Calculated properties

crystal, case, method, remark, Fermi-level-independent charge state in the band gap of amorphous InGaZnO4 [e]
O vacancy with 2 N replacing 2 neighboring O near the a-SiO2/a-InGaZnO4 interface (model 2), "a-InGaZnO4 side of interface 1, d = 3.2 Å", DFT-r2SCAN, one site in one model; shallow levels aren't counted; involves a charge at which two N have bonded as N2 or its anion; the defect moves or rebonds away from this site, 6
tungsten substituting for gallium near the interface of amorphous HfO2 on amorphous InGaZnO4, "a-InGaZnO4 side of interface 1, d = 1.4 Å", TASK, one site in one model; shallow levels aren't counted; includes a wider rearrangement of the stack, 3